Calculated properties

Crystal	Case	Method	Remark	Result
α-cristobalite SiO2(101) with 4.9 Si-H per nm²	surface Si atom (bonded to 4 O; 1.0 Å below the surface's top heavy atom; one of 4 alike)	r²SCAN ΔSCF on r²SCAN+rVV10 geometries	its lab check passed, but had no case like this	Si 2p3/2 photoelectron peak position on a vacuum-referenced binding-energy scale calibrated with one experimental line 108.40 eV; binding energy offset of the silicon 2p3/2 photoemission peak from the substrate's own peak 0.02 eV; initial-state part of BE(Si 2p3/2) − BE(substrate Si 2p3/2) -0.01 eV; Si 2p3/2 final-state shift vs. the substrate line 0.03 eV
clean (010) face of orthorhombic NiSi (Pnma, shortest axis b)	surface Si atom (bonded to 6 Ni, and to Ti of the adsorbate; 1.4 Å below the adsorbate-free surface's top heavy atom) beside reacted TiCl4 (split into Cl3Ti (on Ni and Si) and Cl (on Si)), at a coverage of 0.89/nm²	RPBE ΔSCF on r²SCAN+rVV10 geometries	its lab check passed, but had no case like this; the thin slab distorts; the surface is metastable, as it has a lower form; other products may be lower	Si 2p3/2 BE (vs. EF, one-point calibration to experiment) 99.44 eV; binding energy offset of the silicon 2p3/2 photoemission peak from the substrate's own peak -0.24 eV